Computed values

Hf4SnSiC2 (P-6m2) by r²SCAN → barycentre of the filled part of the Si 3p band referenced to the Fermi energy -2.98 eV, C 2p orbital occupancy per atom 3.3, barycentre of the filled part of the C 2p band referenced to the Fermi energy -3.74 eV
Pb6Sb2AsI3 (C2/m) by r2SCAN+rVV10 → barycentre of the filled part of the Sb 5p band referenced to the Fermi energy -2.69 eV, As 4s orbital occupancy per atom 1.6, barycentre of the filled part of the As 4s band referenced to the Fermi energy -11.09 eV, As 4p orbital occupancy per atom 3.7, barycentre of the filled part of the As 4p band referenced to the Fermi energy -3.02 eV, I 5p orbital occupancy per atom 5.2
intermetallic Eu4Bi3 (I-43d) by r2SCAN+rVV10 → barycentre of the filled part of the Bi 6p band referenced to the Fermi energy -1.65 eV
Y8PSe3S4 (R-3m) by r²SCAN → barycentre of the filled part of the S 3p band referenced to the Fermi energy -5.57 eV
La8Bi4AsTe3 (R-3m) by r2SCAN+rVV10 → barycentre of the filled part of the Te 5s band referenced to the Fermi energy -12.11 eV, Te 5p orbital occupancy per atom 4.4, barycentre of the filled part of the Te 5p band referenced to the Fermi energy -3.90 eV
Zr3InC2 MAX phase by r²SCAN → barycentre of the filled part of the C 2p band referenced to the Fermi energy -3.00 eV
Eu3Pd4P4 (europium palladium phosphide) (Pmmm) by r²SCAN → barycentre of the filled part of the P 3p band referenced to the Fermi energy -3.75 eV
CrHfTe4 (chromium hafnium telluride) (P2/m) by r2SCAN+rVV10 → barycentre of the filled part of the Te 5p band referenced to the Fermi energy -2.44 eV
BaYNi2P2 (barium yttrium nickel phosphide) (P-3m1) by r²SCAN → barycentre of the filled part of the P 3p band referenced to the Fermi energy -3.45 eV
Ag3Mg2SnS6 (silver magnesium tin sulfide) (C2/m) by r²SCAN → barycentre of the filled part of the S 3p band referenced to the Fermi energy -2.69 eV
RaAgAmS3 (radium silver americium sulfide) (C2/m) by r2SCAN+rVV10 → barycentre of the filled part of the S 3p band referenced to the Fermi energy -2.66 eV
Cu3GaS4 (copper gallium sulfide) (I-42m) by r²SCAN → barycentre of the filled part of the S 3p band referenced to the Fermi energy -3.67 eV